When TiTaSe in P4/nmm is calculated with optB86b-vdW, the interlayer sliding barrier is 8.32 meV/Å² and the sliding energy barrier (higher value if there are two interlayer gaps) is 8.32 meV/Å².
We ran optB86b-vdW on 1T-hafnium diselenide in P$\bar{3}$m1 and found that its interlayer sliding barrier is 2.90 meV/Å² and its sliding energy barrier (higher value if there are two interlayer gaps) is 2.90 meV/Å².
When VTeS in R3m is calculated with r2SCAN+rVV10, the interlayer sliding barrier is 3.11 meV/Å² and the sliding energy barrier (higher value if there are two interlayer gaps) is 3.11 meV/Å².
We ran r2SCAN+rVV10 on FeTaTe$_3$ in P2$_1$/m and found that its interlayer sliding barrier is 4.28 meV/Å² and its sliding energy barrier (higher value if there are two interlayer gaps) is 4.28 meV/Å².